Calculated properties

When ScSi on Ga2AsSb(110) is calculated with r2SCAN, the interfacial energy γ is 0.23 J/m².

We ran r2SCAN+rVV10 on C2/c Nb2O5(100) on Fm-3m Pt(111) (remark: this method missed its lab check) and found that its clamped-ion relative permittivity of the film in the thickness direction is 5.81.

When Os3Fe on amorphous ZrO2 is calculated with r2SCAN (remark: a learned potential made the glass; this method failed a lab check: effective work function on HfO₂), the Φ_m,eff is 4.515 eV.

When Ta(100) on top of Ca₃Ti₂O₇(100) is calculated with r2SCAN+rVV10 (remark: this method failed a lab check: work of separation), the interfacial work of separation is 1.97 J/m².

We ran r2SCAN+rVV10 with HSE06 band edges on a NaRhO₂(101̄4)/AgInTe₂(001) heterostructure and found that its band offset VBM(NaRhO₂) − VBM(AgInTe₂) is -1.08 eV and its band offset CBM(NaRhO₂) − CBM(AgInTe₂) is 1.37 eV.

We ran a dielectric-dependent hybrid+SOC on the LaAl₀.₅Sc₀.₅O₃/PbTiO₃ interface grown on SrTiO₃(001) (remark: this method failed a lab check: barrier for electrons) and found that its band offset CBM(PbTiO₃) − CBM(LaAl₀.₅Sc₀.₅O₃) is -2.780 eV.

We ran r2SCAN with HSE06 band edges on the largely disordered Ti₃Ni–amorphous Al₂O₃ interface (remark: a learned potential made the glass; doubtful) and found that its φ_Bp is 4.641 eV.

When HfGe2 on 4H-SiC(000-1) is calculated with r2SCAN, the interfacial energy γ is 1.41 J/m².